DFT results

Formula	Space group	Case	Functional	Remark	Result
tetragonal Ti$_{5}$Au$_{2}$Al	I4/mmm, #139	(100) slab, 10.0 Å film	HSEsol	-	density of states within about 0.2 eV of the Fermi energy 0.625 states/eV per atom
cubic TaCo$_{2}$Ga	Fm-3m, #225	(110) slab, 4.2 Å film	DFT-PBEsol	-	density of states within about 0.2 eV of the Fermi energy 1.039 states/eV per atom; maximum local spin moment 0.000 μ_B
monoclinic Pt$_{6}$Ag$_{5}$	C2/m, #12	(100) slab, 7.4 Å film	DFT-HSE06	-	density of states within about 0.2 eV of the Fermi energy 0.480 states/eV per atom
orthorhombic Hf$_{2}$ZrN	Cmmm, #65	(100) slab, 7.2 Å film	DFT-r2SCAN	-	density of states within about 0.2 eV of the Fermi energy 0.772 states/eV per atom
Mg$_{2}$Zn$_{2}$Al	-	(100) slab, about 13 Å thick (on the ordered crystal's own axes), with Ca for the outermost Mg	DFT-PBEsol	-	density of states within about 0.2 eV of the Fermi energy 0.425 states/eV per atom
rhombohedral In$_{5}$Bi	R32, #155	-	DFT (LDA)	-	density of states within about 0.2 eV of the Fermi energy 0.470 states/eV per atom
monoclinic Rh$_{4}$NiZn	C2/m, #12	(010) slab, 15.7 Å film	DFT-HSE06	-	density of states within about 0.2 eV of the Fermi energy 0.821 states/eV per atom
tetragonal Ti$_{2}$IrSi$_{2}$	P4/mbm, #127	(100) slab, 9.1 Å film	HISS	-	density of states within about 0.2 eV of the Fermi energy 0.326 states/eV per atom
trigonal SrYPt$_{2}$P$_{2}$	P-3m1, #164	(11-20) slab, 6.1 Å film	DFT-HSE06	-	density of states within about 0.2 eV of the Fermi energy 0.521 states/eV per atom
Pt$_{7}$Ni$_{2}$	-	(11-20) slab, about 7 Å thick ({211} on the underlying cubic axes), with Pd for the outermost Pt	DFT-HSE06	-	density of states within about 0.2 eV of the Fermi energy 0.468 states/eV per atom; spin polarization near the Fermi level -41.14 %; maximum local spin moment 1.500 μ_B
orthorhombic ordered Zr$_{0.6}$Ti$_{0.4}$N	Immm, #71	(010) slab, 6.7 Å film	r2SCAN+D3(BJ)+SOC	doubtful	density of states within about 0.2 eV of the Fermi energy 0.434 states/eV per atom
monoclinic Pd$_{2}$Au$_{5}$Ag$_{2}$	C2/m, #12	-	SCAN+rVV10	-	density of states within about 0.2 eV of the Fermi energy 0.315 states/eV per atom
cubic MnIr$_{3}$	Pm-3m, #221	(111) slab, 6.5 Å film	DFT-r2SCAN	-	density of states within about 0.2 eV of the Fermi energy 1.111 states/eV per atom; spin polarization near the Fermi level 32.44 %; maximum local spin moment 4.057 μ_B
tetragonal LaTi$_{2}$Ga$_{4}$	I4/mmm, #139	(100) slab, 13.7 Å film	mBEEF	-	density of states within about 0.2 eV of the Fermi energy 0.966 states/eV per atom
ScAlGe	C2/m	-	HSE12+SOC	-	density of states within about 0.2 eV of the Fermi energy 0.275 states/eV per atom
InGa$_{4}$Bi	-	(11-20) slab, about 7 Å thick	N12	doubtful	density of states within about 0.2 eV of the Fermi energy 0.416 states/eV per atom
rhombohedral IrCu$_{3}$	R-3m, #166	(11-20) slab, 7.8 Å film	DFT-HSE06	doubtful	density of states within about 0.2 eV of the Fermi energy 0.378 states/eV per atom
orthorhombic V$_{2}$FeGa	Ama2, #40	(110) slab, 7.5 Å film	DFT-PBEsol	-	density of states within about 0.2 eV of the Fermi energy 0.933 states/eV per atom
tetragonal Ti$_{2}$NbSb	P4/mmm, #123	(110) slab, 4.9 Å film	r2SCAN+SOC	-	density of states within about 0.2 eV of the Fermi energy 1.041 states/eV per atom
cubic CrMnCoSi	F-43m, #216	-	DFT-r2SCAN	-	density of states within about 0.2 eV of the Fermi energy 0.323 states/eV per atom; mean magnitude of the group velocity on the Fermi surface 4.500 10⁵ m/s; spin polarization near the Fermi level 94.33 %; maximum local spin moment 3.533 μ_B
rhombohedral Pt$_{2}$AuSn$_{4}$	R-3m, #166	(10-11) slab, 11.3 Å film	DFT-r2SCAN	-	density of states within about 0.2 eV of the Fermi energy 0.303 states/eV per atom
tetragonal Zr$_{3}$ZnIn$_{2}$	P4/mmm, #123	(110) slab, 6.5 Å film	DFT-HSE06	-	density of states within about 0.2 eV of the Fermi energy 0.755 states/eV per atom
RuRh3	I4/mmm	(100) surface, 3.8 Å film	DFT-HSE06	-	density of states within about 0.2 eV of the Fermi energy 0.768 states/eV per atom
hexagonal Zr$_{3}$RhPd$_{2}$Al$_{3}$	P-62m, #189	(10-10) slab, 18.5 Å film	DFT-r2SCAN	-	density of states within about 0.2 eV of the Fermi energy 0.655 states/eV per atom